## perovskite calcium titanate (space group Pnma, No. 62), uniaxial [001] strain of -0.5%
GGA-PBEsol results
maximum first-shell bond length around calcium: 2.650 Å
strain averaged over the two transverse directions: 0.142 %

## EuCaMn4P4 (space group P2/m, No. 10), +1.6% isotropic strain within the (001) plane
GGA-PBE results
maximum first-shell bond length around calcium: 2.929 Å
strain perpendicular to the (001) plane: -0.896 %